Formula	Case	Functional	Shortest N–Ru bond length between adsorbate and surface [Å]	d(N–N) in the adsorbate [Å]
N2 adsorbed on Ru(0001) precovered with 1.3 dmpd per nm²	1.59 nm² cell, dmpd: 2,4-dimethylpentadienyl	rev-vdW-DF2	1.95	1.12